Calculated properties

Q: What does DFT-PBEsol give for ordered Ga0.5Al0.5P0.5As0.5 [Pmm2]?
A: The longest As–neighbour distance in the first coordination sphere is 2.438 angstrom.

Q: What does DFT-HSE06 give for ordered In0.2Ga0.8P0.4As0.6 [Imm2]?
A: The longest As–neighbour distance in the first coordination sphere is 2.609 angstrom.

Task: estimate the DFT-r2SCAN result for Al3Sb2As [Cmcm] (-1.2% uniaxial strain along [001]).
Answer: longest As–neighbour distance in the first coordination sphere 2.762 angstrom and avg. transverse strain ε_T 0.340 %

Q: What does DFT-r2SCAN give for GaB4AsSb4 [Cm] (-1.2% biaxial strain in the (001) plane)?
A: The longest As–neighbour distance in the first coordination sphere is 2.190 angstrom and the (001) out-of-plane strain is 0.577 %.

Q: What does DFT-r2SCAN give for In2Ga3As5 [Imm2] (+2% biaxial strain in the (001) plane)?
A: The longest As–neighbour distance in the first coordination sphere is 2.656 angstrom and the (001) out-of-plane strain is -1.965 %.

Q: What does DFT-r2SCAN give for In3AlN3As [Pm] (+2.4% biaxial strain in the (100) plane)?
A: The longest As–neighbour distance in the first coordination sphere is 2.598 angstrom and the (100) out-of-plane strain is -1.516 %.

Task: estimate the DFT-HSE06 result for In3Al2As2Sb3 [Cm] (-2% biaxial strain in the (001) plane).
Answer: longest As–neighbour distance in the first coordination sphere 2.666 angstrom and (001) out-of-plane strain 1.680 %

Task: estimate the DFT-r2SCAN result for ordered Mg3Pd4Sb0.5As0.5 [P2/m] (+1% biaxial strain in the (001) plane).
Answer: longest As–neighbour distance in the first coordination sphere 2.755 angstrom and (001) out-of-plane strain -0.691 %

Task: estimate the DFT-HSE06 result for ordered Ga0.2Al0.8As0.8Sb0.2 [Imm2] (+1.5% biaxial strain in the (001) plane).
Answer: longest As–neighbour distance in the first coordination sphere 2.495 angstrom and (001) out-of-plane strain -1.504 %

Task: estimate the DFT-r2SCAN result for La3Y3P2As4 [C2] (-1.5% uniaxial strain along [010]).
Answer: longest As–neighbour distance in the first coordination sphere 3.055 angstrom and avg. transverse strain ε_T 0.384 %

Task: estimate the DFT-r2SCAN result for RhAs [Pnma] (+0.8% uniaxial strain along [001]).
Answer: longest As–neighbour distance in the first coordination sphere 2.646 angstrom and avg. transverse strain ε_T -0.263 %

Task: estimate the DFT-HSE06 result for ordered In0.5Ga0.5B2As3 [Cm] (-2% uniaxial strain along [001]).
Answer: longest As–neighbour distance in the first coordination sphere 2.159 angstrom and avg. transverse strain ε_T 0.452 %

Q: What does DFT-r2SCAN give for SrPd2AsP3 [Imm2]?
A: The longest As–neighbour distance in the first coordination sphere is 2.512 angstrom.

Q: What does DFT-PBEsol give for UAs2 [Pnma]?
A: The longest As–neighbour distance in the first coordination sphere is 3.046 angstrom.

Task: estimate the DFT-HSE06 result for ordered In0.375Ga0.125Al0.5Sb0.125As0.875 [Pm] (+2.4% biaxial strain in the (100) plane).
Answer: longest As–neighbour distance in the first coordination sphere 2.661 angstrom and (100) out-of-plane strain -1.921 %

Q: What does DFT-HSE06 give for Sr2AuAsO6 [C2/m] (-0.75% biaxial strain in the (010) plane)?
A: The longest As–neighbour distance in the first coordination sphere is 1.896 angstrom and the (010) out-of-plane strain is 0.596 %.

Task: estimate the DFT-r2SCAN result for ordered In0.875Ga0.125P0.25As0.75 [Pmm2] (-1% biaxial strain in the (001) plane).
Answer: longest As–neighbour distance in the first coordination sphere 2.654 angstrom and (001) out-of-plane strain 1.049 %